Simulation summary

MnFeGe$_{2}$ in P2$_{1}$, No. 4
functional: DFT-r2SCAN
ρ: 7.81 g cm⁻³
decomposition energy (negative if stable): 135 meV per atom
cohesive energy: 3.90 eV per atom
DOS at the Fermi level: 0.46 per eV per atom